Calculated properties

An O atom (of a hydroxyl; neighbours Zn at 2.00 Å (which has 4 O), In at 2.26 Å (5 O), In at 2.40 Å (5 O); H at 0.983 Å; 0.98 Å from the defect) at interstitial H (charge +1; as a hydroxyl; nearest metals Zn at 2.6 Å, In at 2.7 Å, In at 3.0 Å, In at 3.0 Å and In at 3.0 Å) in amorphous oxide with a metal composition of In:Ga:Zn = 2:1:1 was studied in r2SCAN with half a core hole (remark: such values missed their lab check; a learned potential made the glass; includes a lasting rearrangement of the glass), where its ΔE_onset (O K-edge XAS, relative to the same atom without the defect) equals 1.96 eV and its shift in the center of gravity of the O K-edge absorption relative to the same atom without the defect equals 1.62 eV. Within r2SCAN+rVV10 on r2SCAN geometries, In interstitial in a-LaAlO3 (total charge +1, E_F halfway between the band edges, sample mean over cells with the metal at each cell's lowest-energy site) (remark: not checked against measurements; a learned potential made the glass) is found to have a solution energy relative to bulk In of 0.78 eV and an insertion energy relative to an isolated In atom of -1.86 eV. Within r2SCAN, a Ga atom (bonded to 5 O; 3.08 Å from the defect) at interstitial H (charge +1; as a hydroxyl; nearest metals Ga at 2.4 Å, Zn at 2.5 Å, Ga at 2.8 Å, Zn at 2.9 Å and Ga at 3.1 Å) in amorphous In-Ga-Zn oxide (In:Ga:Zn = 3:2:1) (remark: such values missed their lab check; a learned potential made the glass) is found to have a ⁷¹Ga quadrupole coupling C_Q (eQV_zz/h) of 5.6 MHz and a η_Q of 0.71. Within r2SCAN+rVV10, the reaction Ge-Se + H2 → Ge-H + H-Se of one molecule with one Ge-Se bond in amorphous GeSe (at one 2.4 Å bond picked as typical, with the attacked Ge bonded to 2 Se and 2 Ge, and the leaving Se to 2 Ge at an angle of 96° to the bond) (remark: not checked against measurements; a learned potential made the glass) is found to have an energy of the molecular precursor state relative to the gas-phase molecule plus the empty glass of 0.06 eV. Within PBE0-D3(BJ)//ωB97X-D3(BJ), the product complex of the gas-phase silylation Ta(N(CH3)2)5 + SiH2Cl2 → Ta(N(CH3)2)4(SiHCl2) + HN(CH3)2 (singlet) (remark: not checked against measurements) is found to have a relative enthalpy at 298 K (vs. separated reactants) of -17.5 kJ mol⁻¹. Within PBEsol, the band of the rock of CH3 bonded to Si (the 3rd highest in wavenumber of 3 such; one mode per cell) at the reacting site after the step SiMe3(NMe2) → SiMe3* + NMe2* on clean Cu(111) (slab model with a cell area of 0.9 nm²) (remark: such values missed their lab check in r2SCAN+rVV10; the product may have lower forms) is found to have a harmonic normal-mode frequency of 657 cm-1. Within r2SCAN+rVV10, the reaction O-Mg(C5H5)* + O3 → O-Mg(C5H5O3)* (oxidant's insertion; following O-H* + MgCp2 → O-Mg(C5H5)* + CpH; the grafted Mg is bonded to one O and one OH of the surface) on α-cristobalite SiO2(101) with 4.9 single Si-OH groups per nm² (1.63 nm² simulation cell) is found to have a zero-point correction to E_ads before reaction of 0.03 eV. Within a mean-field microkinetic model on RPBE//rev-vdW-DF2 (worse than guessing on published processes), thermal ALD of Ru on Ru(0001) from [RuCl2(CO)3]2, then B2H6 (doses: 10 Pa for 2 s then 100 Pa for 10 s, with 5 s purges) (remark: this model missed its lab check; the model has no sink for the precursor's carbon, so any that stays limits growth; unlimited, CVD-like growth from an endless supply of gas; growth counts as unlimited only by its amount, and may be saturated) is found to have a net number of Ru atoms deposited per unit area per cycle at 100 °C of 36 atoms/nm², a net number of Ru atoms deposited per unit area per cycle at 200 °C of 37 atoms/nm² and a net number of Ru atoms deposited per unit area per cycle at 300 °C of 40 atoms/nm². Within B2GP-PLYP-D3(BJ)//ωB97X-D3(BJ), the gas-phase ion-pair formation e⁻ + Ga(OH)(Me-amd)2 → Ga(OH)(Me-amd)⁺ + Me-amd⁻ + e⁻ (Me-amd: N,N'-dimethylacetamidinato) (remark: not checked against measurements) is found to have a thermodynamic threshold (T = 0 K) of 7.81 eV. A Ga atom (bonded to 4 O; to 5 O without the defect; 3.23 Å from the defect) at two interstitial H from a split H2 (charge 0; as one H on metal and a hydroxyl; the metals nearest to either H are Zn at 1.6 Å, Ga at 2.5 Å, Zn at 2.5 Å, Ga at 3.2 Å and In at 3.7 Å) in amorphous InGaZnO4 of low density (4.75 g/cm³) was studied in HSE06 on r2SCAN geometries (remark: such values missed their lab check; a learned potential made the glass), where its ⁷¹Ga quadrupole coupling C_Q (eQV_zz/h) equals -28.8 MHz. Within r2SCAN, an O atom (bonded to 3 In and 1 Ga; 2.34 Å from the defect) at an O vacancy (charge +2; the missing O was bonded to 3 In and 1 Ga; nearest metals In at 2.1 Å, In at 2.2 Å, In at 2.6 Å, Ga at 2.6 Å and In at 3.6 Å) in amorphous In-Ga oxide (In:Ga = 3:1) (remark: such values missed their lab check; a learned potential made the glass) is found to have a nuclear quadrupole coupling constant C_Q of ¹⁷O of 3.57 MHz and a η_Q of 0.77. diffusion of the interstitial N along the Σ7 (321)[-111] symmetric tilt grain boundary in CsCl-type NiAl was studied in RPBE (remark: not checked against measurements), where its activation energy for migration along [-111] equals 0.63 eV, its activation energy for migration along [1-45] equals 1.42 eV, its migration barrier along the easiest direction, referenced to bulk equals 0.23 eV and its migration barrier in the easiest direction minus the bulk's, plus the segregation energy equals -0.79 eV.